Simulation summary

- orthorhombic CaGa<sub>4</sub>O<sub>7</sub> (space group Pmn2<sub>1</sub>): r²SCAN electron m* (∥ c) 0.37 m_e, electron effective mass along [010] 0.38 m_e, electron m* (∥ a) 0.39 m_e
- K2Fe3(P2O7)2·2H2O (space group P21/c): r2SCAN+U shifted to the HSE06 gap real part of the refractive index for E ∥ b at 589 nm 1.62, refractive index n for 589 nm light polarised almost normal to the a–b plane 1.63, index of refraction at 589 nm along a principal axis tilted 4° from a 1.64
- rhombohedral K<sub>2</sub>AcNp<sub>3</sub>O<sub>12</sub> (space group R-3m): r²SCAN absolute local spin moment on Np including SOC 0.55 Bohr magnetons, total spin magnetic moment with spin-orbit coupling 1.88 μB per formula unit
- triclinic C<sub>14</sub>H<sub>16</sub>AlNS<sub>2</sub> (space group P-1): r2SCAN+rVV10 electron m* at 15° relative to the c axis 12 m_e, electron effective mass m* along a direction tilted 19° from the reciprocal axis b* 47 m_e
- rhombohedral Y<sub>3</sub>MgPt<sub>8</sub> (space group R3m): r²SCAN N(E<sub>F</sub>) including spin-orbit coupling 0.46 per eV per atom, E<sub>coh</sub> with spin-orbit coupling 5.65 eV per atom
- orthorhombic Ag<sub>6</sub>Au<sub>5</sub>Bi (space group Cmmm): r²SCAN avg. Im ε<sub>inter</sub> for λ from 800 to 2500 nm 61
- AgNp4O12 (space group P-1): r²SCAN valence-band effective DOS at 300 K 7.4e+20 cm^-3, VB1–VB2 splitting in the spin channel of the VBM 0.18 eV, absolute VBM↑–VBM↓ separation 0.46 eV
- tetragonal Mn<sub>5</sub>As<sub>4</sub> (space group I4/m): r²SCAN logarithmic volume derivative of the magnetic moment 0.62, bulk modulus (K) 42.4 GPa
- monoclinic MgCrO(PO<sub>4</sub>) (space group C2/c): r2SCAN+U density ρ 3.48 g/cm^3
- tetragonal Y<sub>2</sub>In<sub>2</sub>Al (space group P4/mbm): r²SCAN average atomic basin volume of yttrium from Bader analysis 18.4 Å3, average atomic basin volume of indium from Bader analysis 32.5 Å3, average atomic basin volume of aluminum from Bader analysis 24.9 Å3
- orthorhombic Mn<sub>2</sub>Co<sub>3</sub>Zn (space group Cmmm): r²SCAN intensity reflection coefficient at 450 nm 53 %, intensity reflection coefficient at 550 nm 49 %, intensity reflection coefficient at 633 nm 47 %, intensity reflection coefficient at 650 nm 48 %
- cubic Li<sub>6</sub>O(PO<sub>4</sub>)Cl (space group F-43m): r2SCAN shifted to the HSE06 gap refractive index extrapolated to infinite wavelength 1.61, electronic contribution to the dielectric constant 2.58, real part of the complex refractive index at 589 nm 1.62, Abbe value 63, photon energy hν at the 1 per micron onset of direct absorption 7.30 eV, calculated E<sub>onset</sub> − E<sub>g</sub> 0.01 eV
- tetragonal Ca<sub>2</sub>FeO<sub>3</sub>Cl (space group P4/nmm): r2SCAN+U bulk modulus B<sub>0</sub> 70 GPa
- Cu3TiTe2S2 (space group Cmm2): r²SCAN E<sub>form</sub> -0.58 eV per atom
- tetragonal Sr<sub>2</sub>MgRh<sub>4</sub>Sb<sub>3</sub> (space group P-4m2): r²SCAN interband part of Im ε(ω) at a photon energy of 3 eV 8.0, interband part of Im ε(ω) at a photon energy of 5 eV 5.0
- orthorhombic NbIrPd (space group Cmcm): r²SCAN interband part of Im ε(ω) at a photon energy of 0.5 eV 27, interband part of Im ε(ω) at a photon energy of 0.75 eV 33, interband part of Im ε(ω) at a photon energy of 1 eV 40, interband part of Im ε(ω) at a photon energy of 1.25 eV 37, interband part of Im ε(ω) at a photon energy of 1.5 eV 28, interband part of Im ε(ω) at a photon energy of 2 eV 30
- monoclinic calcium peroxide (space group C2/c): r²SCAN band-gap shift per unit pressure 18.9 meV/GPa, calculated volume deformation potential of the band gap a<sub>V</sub> -1.95 eV, calculated direct band gap deformation potential ∂E<sub>g</sub>,dir/∂ln V -1.64 eV, bulk modulus (K) 103 GPa
- Sc2MgPd4Sn (space group R-3m): r²SCAN Sn 5p orbital occupancy per atom 3.2, barycentre of the filled part of the Sn 5p band referenced to the Fermi energy -3.27 eV
- orthorhombic NaLi<sub>2</sub>In<sub>6</sub> (space group Immm): r²SCAN free-carrier plasma energy without interband screening 4.84 eV, minimum unscreened plasma energy over polarizations 2.78 eV, lowest plasmon frequency 11.15 eV, solar absorptance of an opaque sample 34 %, daylight transmittance of a 10 nm film 11 %, bandwidth of hyperbolic dispersion 0.21 eV
- orthorhombic bismuth antimonide (space group Imm2): r2SCAN+rVV10 Bi 6s partial density of states at the Fermi level per eV per Bi atom 0.005, Bi 6p partial density of states at the Fermi level per eV per Bi atom 0.012, Sb 5s partial density of states at the Fermi level per eV per Sb atom 0.001, Sb 5p partial density of states at the Fermi level per eV per Sb atom 0.039
- NaLiSnO3 (space group C2/m): r2SCAN shifted to the HSE06 gap refractive index at 589 nm normal to the ab plane 1.77, refractive index along the a axis at 589 nm 1.82, real part of the refractive index for E ∥ b at 589 nm 1.83
- triclinic C<sub>12</sub>H<sub>17</sub>PS (space group P1): r2SCAN+rVV10 shifted to the HSE06 gap photon energy hν at the 1 per micron onset of direct absorption 4.45 eV, calculated E<sub>onset</sub> − E<sub>g</sub> 0.04 eV, photon energy hν at the 10 per micron onset of direct absorption 5.47 eV, α at 589 nm (direct transitions only) 0.00 per μm, ideal solar cell efficiency η (thickness L = 0.5 μm, direct absorption) 0.0 %
- hexagonal MgPdAu<sub>6</sub> (space group P-6m2): r²SCAN Pd 4d orbital occupancy per atom 9.5, barycentre of the filled part of the Pd 4d band referenced to the Fermi energy -2.24 eV, Au 5d orbital occupancy per atom 9.8, barycentre of the filled part of the Au 5d band referenced to the Fermi energy -4.48 eV
- monoclinic Nb<sub>2</sub>NiS<sub>6</sub> (space group C2/m): r2SCAN+rVV10 ⟨q<sub>Bader</sub>⟩(Ni) 0.50 e, ⟨q<sub>Bader</sub>⟩(Nb) 1.94 e, ⟨q<sub>Bader</sub>⟩(S) -0.73 e